Ga2PSb [R3m], on the lattice of Ga2AsSb by DFT-r2SCAN -> calculated VBM–CBM gap 0.00 eV